Simulation summary

CoNZn$_{3}$ in No. 123; LDA; magnetic moment 0.10 μB per atom